First-principles data

Task: estimate the optB88-vdW//rev-vdW-DF2 result for the bond scission of adsorbed CH3CH2CH2CH3 that gives CH3CH2CH2CH2* and H* on iridium (100) (remark: the same calculation in rev-vdW-DF2 missed its lab check).
Answer: activation barrier relative to the adsorbed reactant 0.50 eV and ETS − E(gas-phase reactant) -0.14 eV